{"compound": "Zn(C2H3O2)3(H2O)3⁻ (aq)", "system": "octahedral, singlet, ligand bound by 3 carboxyl O; ligand, in any protonation state: acetate", "method": "B3LYP-D4/C-PCM with 12 explicit outer waters", "mean Zn–O_carboxyl distance [Å]": 2.129, "average Zn–OH₂ bond length [Å]": 2.141, "number of hydrogen bonds accepted from the solute by outer-shell water molecules": 3, "hydrogen-bond number NHB (donor: outer waters, acceptor: solute)": 9}